Calculated properties

compound, case, functional, remark, stable charge with the Fermi level at the VBM of β-Ga2O3 [e], stable charge with the Fermi level at the CBM of β-Ga2O3 [e]
oxygen vacancy close to the interface between amorphous SiO2 and (010) β-Ga2O3, "3.1 Å into the amorphous SiO2 from interface 1, at a site bonded to 2 Si", HSE06, one site in one model; shallow levels aren't counted; a nearby site is lower; a lower state of another sort isn't counted, 2, 0.00
W on Ga's site with added H near the interface of amorphous Al2O3 on β-Ga2O3(-201), 2.3 Å into the β-Ga2O3 from interface 1, HISS, one site in one model; shallow levels aren't counted; the passivant doesn't stay bonded at the defect; its depth differs with its charge, 4, 0.00